Calculated properties

Ta2Be (I4/mcm); r²SCAN with spin–orbit coupling + Boltzmann transport (remark: the same calculation in r2SCAN missed its lab check; the mean free path is too short for Boltzmann transport to be reliable); ρa(295 K), phonon-limited 39.5 μΩ·cm; phonon-limited electrical resistivity along c at 295 K 25.3 μΩ·cm; ρph,avg at 295 K (average over directions) 33.3 μΩ·cm
B2 LuZn (Pm-3m); r²SCAN + Boltzmann transport with electron-phonon scattering (remark: this method missed its lab check); phonon-limited electrical resistivity at 295 K 20.0 μΩ·cm; carrier mean free path of the electrons at 295 K, as the ρλ product over the electron-phonon resistivity 5.48 nm
tungsten aluminum boride MAB phase; r²SCAN + Boltzmann transport (remark: this method missed its lab check); ρa(295 K), phonon-limited 11.8 μΩ·cm; electron-phonon resistivity at 295 K along [010] 56.0 μΩ·cm; phonon-limited electrical resistivity along c at 295 K 20.2 μΩ·cm; ρph,avg at 295 K (average over directions) 19.7 μΩ·cm
Heusler Pd2ScAl (Fm-3m); RPBE + Boltzmann transport with electron-phonon scattering (remark: the same calculation in r2SCAN missed its lab check; the lattice has imaginary phonons at 295 K in one or more functionals); phonon-limited electrical resistivity at 295 K 21.4 μΩ·cm; carrier mean free path of the electrons at 295 K, as the ρλ product over the electron-phonon resistivity 4.59 nm